V_O in a stack of (001) m-HfO2 between (111) TiN electrodes, 0.9 Å from the electrode's outer plane at interface 2, at a site bonded to 1 Hf + 3 Ti, 6.3×10¹³ per cm² by hybrid DFT (HSE06) (remark: one site in one model; far spins add noise; not checked against measurements) → E_f at the electrode's EF (O2 molecule reference) 4.99 eV, E_scav of this O onto an interior N site of the electrode, that N pushed towards or into the interface (negative = favourable) 5.17 eV, oxygen scavenging energy of this site, with the O filling an existing N vacancy of the electrode (negative = favorable) 0.67 eV, O transfer energy from this site to the nearer interface (negative = favourable) -0.35 eV